1. orthorhombic ordered Ge0.875Si0.125 (Amm2), +2.25% [001]/[100] shear strain: GFN1-xTB (tight binding) total energy per atom referenced to zero strain 1.540 meV/atom, shear stress 0.907 GPa
2. SrSi6N8 (Imm2), -4.5% uniaxial strain along [001]: PBEsol total energy per atom referenced to zero strain 24.55 meV/atom, uniaxial stress (tension positive) -14.41 GPa
3. shandite Ni3Pb2S2, biaxial ε_∥ = -2%, (0001) plane: PET-OMat-S (machine-learned potential) total energy per atom referenced to zero strain 4.954 meV/atom, mean in-plane stress (negative in compression) -2.253 GPa
4. monoclinic CoNi4Ru3 (P2/m), +1.12% [001]/[010] shear strain: SevenNet-l3i5 (machine-learned potential) total energy per atom referenced to zero strain 0.271 meV/atom, shear stress 0.650 GPa
5. GeSiO4 (Cmmm), +1% biaxial strain in the (100) plane: PBEsol total energy per atom referenced to zero strain 3.304 meV/atom, mean in-plane stress (negative in compression) 6.544 GPa
6. FeNiB2 (Pmc21), -2.25% uniaxial strain along [100]: SevenNet-l3i5 (machine-learned potential) total energy per atom referenced to zero strain 2.268 meV/atom, uniaxial stress (tension positive) -3.898 GPa
7. monoclinic ordered Hg0.5Zn0.5S (Cm), biaxial ε_∥ = +0.75%, (010) plane: SevenNet-l3i5 (machine-learned potential) total energy per atom referenced to zero strain 0.704 meV/atom, mean in-plane stress (negative in compression) 0.644 GPa
8. wurtzite GaAs (P63mc), -0.75% uniaxial strain along [11-20]: bond-order (force field) total energy per atom referenced to zero strain 0.435 meV/atom, uniaxial stress (tension positive) -0.820 GPa
9. cubic O2Th (Fm-3m), +3.6% [001]/[110] shear strain: vdW-DF-cx total energy per atom referenced to zero strain 4.573 meV/atom, shear stress 2.815 GPa
10. Zn2In2S5, sheet, +1% biaxial strain in its plane: PBE total energy per atom referenced to zero strain 1.128 meV/atom, mean in-plane 2D stress (positive = tensile) 1.461 N/m
11. zinc-blende BP (F-43m), (001) biaxial strain, ε_∥ = +2.4%, ε_⊥ = 0: GFN1-xTB (tight binding) total energy per atom referenced to zero strain 16.19 meV/atom, mean in-plane stress (negative in compression) 8.570 GPa
12. monoclinic ordered In0.5Ga0.5Se0.5Te0.5 (Cm), (100) biaxial strain, ε_∥ = +1.5%, ε_⊥ = 0: PET-OMAD-S+D3(BJ) (machine-learned potential) total energy per atom referenced to zero strain 3.431 meV/atom, mean in-plane stress (negative in compression) 1.292 GPa